{"formula": "MgZn4S4Te", "sg": "Imm2", "xc": "DFT-HSE06", "computed bandgap [eV]": 1.83}
{"formula": "BaCaGeS4", "sg": "P21/m", "case": "-3% uniaxial strain along [100]", "xc": "DFT-HSE06", "computed bandgap [eV]": 3.61}
{"formula": "Ti2P", "sg": "#62", "xc": "DFT (LDA)", "computed bandgap [eV]": 0.00}
{"formula": "Fe3N8", "sg": "#166", "case": "parallel magnetic moments", "xc": "DFT-PBEsol", "computed bandgap [eV]": 0.00}
{"formula": "C7H3ClN2O2", "sg": "P-1", "case": "-1.6% uniaxial strain along [010]", "xc": "DD-RSH-CAM", "computed bandgap [eV]": 5.79}
{"formula": "alumina", "sg": "#61", "xc": "GW (G₀W₀@PBE)", "computed bandgap [eV]": 8.19, "lab value": "Al2O3 (phase not stated): band gap = 9.2 eV"}
{"formula": "elpasolite Cs2KGaF6", "case": "+3% [001] uniaxial strain, lateral dimensions fixed", "xc": "DFT-HSE06", "computed bandgap [eV]": 8.29}
{"formula": "Sr6AsP2At3", "sg": "#12", "case": "+1% uniaxial strain parallel to [100]", "xc": "DFT-r2SCAN", "computed bandgap [eV]": 1.94}